Simulation summary

We ran r2SCAN on HSE06 geometries on Be on Hf's site in monoclinic HfO2 (space group P21/c) (charge -1, spin 1/2, about C1 symmetry, nucleus: Hf with 7 O at 2.02 to 2.34 Å, 2.11 Å from the atom with the most spin) (remark: this charge is never the stable one; the isotropic part lacks core polarization) and found that its ¹⁷⁷Hf isotropic hyperfine parameter a_iso is -29.1 MHz and its dipolar ¹⁷⁷Hf hyperfine coupling constant T (A∥ = a_iso + 2T) is 1.32 MHz.